SrCeMoN₄ in P2₁/m, No. 11 | r2SCAN shifted to the HSE06 gap | zero-frequency electronic refractive index: 2.62 | high-frequency dielectric constant: 6.84 | real part of the complex refractive index at 589 nm: 3.01 | long-wavelength birefringence: 0.357 | birefringence value (Δn) at λ = 589 nm: 0.624 | direct-transition absorption onset at α = 1 × 10⁴ cm⁻¹: 2.27 eV